Compound & Space group & Theory & Remark & Result \\
\hline
NbSi$_{6}$Ta$_{2}$ & C222, #21 & DFT (r2SCAN) & - & C$_{11}$ 382 GPa; C$_{12}$ 72.4 GPa; C$_{13}$ 87.3 GPa; C$_{22}$ 381 GPa; C$_{23}$ 90.0 GPa; C$_{33}$ 483 GPa \\
Cu$_{3}$La$_{3}$Ni$_{2}$ & Cmcm, #63 & DFT (r2SCAN) & - & plasma frequency 2.71 eV; root-mean-square Fermi velocity 2.97 ×10⁵ m/s; product of resistivity and mean free path 21.4 ×10⁻¹⁶ Ω m²; minimum plasma energy ħω_p 2.15 eV; largest principal value of ω$_{p}$ 3.06 eV; ρλ product along the best axis 16.4 ×10⁻¹⁶ Ω m² \\
NdDyCr2O8 & F222 & hybrid DFT (HSE06) & 4f levels left out & calculated electronic band gap 2.05 eV \\
NbCo2B & P21/c & DFT (r2SCAN) & - & PDOS(E$_{F}$) of niobium 4d orbitals per eV per atom of Nb 0.39; PDOS(E$_{F}$) of cobalt 3d orbitals per eV per atom of Co 0.59; PDOS(E$_{F}$) of boron 2p orbitals per eV per atom of B 0.14 \\